Task: estimate the r2SCAN+rVV10 result for Zr2AlC MAX phase (P63/mmc).
Answer: spectral bandwidth of optical hyperbolicity 0.00 eV, C* (CIE L*C*h) 8, L* colour parameter 70, a* (CIE 1976 L*a*b*) 6, CIELAB b* -5 and lowest of the three principal plasma energies 2.03 eV

Task: estimate the r2SCAN result for nickel(II) sulfide (R3m).
Answer: spectral bandwidth of optical hyperbolicity 0.00 eV, C* (CIE L*C*h) 5, L* colour parameter 80, a* (CIE 1976 L*a*b*) 0.00, CIELAB b* 5 and lowest of the three principal plasma energies 1.88 eV

Q: What does r2SCAN give for CaPtSi (Pnma)?
A: The spectral bandwidth of optical hyperbolicity is 0.00 eV, the C* (CIE L*C*h) is 17, the L* colour parameter is 76, the a* (CIE 1976 L*a*b*) is 1, the CIELAB b* is 17 and the lowest of the three principal plasma energies is 3.46 eV.

Task: estimate the r2SCAN result for Li$_{2}$MgPd (Fm$\bar{3}$m).
Answer: spectral bandwidth of optical hyperbolicity 0.00 eV, C* (CIE L*C*h) 13, L* colour parameter 90, a* (CIE 1976 L*a*b*) 3, CIELAB b* 12 and lowest of the three principal plasma energies 6.78 eV

Q: What does r2SCAN+rVV10 give for BiSbTe (P3m1)?
A: The spectral bandwidth of optical hyperbolicity is 0.00 eV, the C* (CIE L*C*h) is 4, the L* colour parameter is 88, the a* (CIE 1976 L*a*b*) is -1, the CIELAB b* is -4 and the solar absorption efficiency of a flat surface is 35 %.

Q: What does r2SCAN give for molybdenum tetraphosphide (C2/c)?
A: The spectral bandwidth of optical hyperbolicity is 0.00 eV, the C* (CIE L*C*h) is 3, the L* colour parameter is 72, the a* (CIE 1976 L*a*b*) is 1, the CIELAB b* is 2 and the solar absorption efficiency of a flat surface is 56 %.

Q: What does r2SCAN give for AuGa$_{9}$ (R32)?
A: The spectral bandwidth of optical hyperbolicity is 0.00 eV, the C* (CIE L*C*h) is 1, the L* colour parameter is 92, the a* (CIE 1976 L*a*b*) is 0.00, the CIELAB b* is 1 and the lowest of the three principal plasma energies is 5.29 eV.

Task: estimate the r2SCAN result for CoGa$_{5}$Y (P4/mmm).
Answer: spectral bandwidth of optical hyperbolicity 0.00 eV, C* (CIE L*C*h) 6, L* colour parameter 79, a* (CIE 1976 L*a*b*) -1, CIELAB b* -6 and lowest of the three principal plasma energies 3.64 eV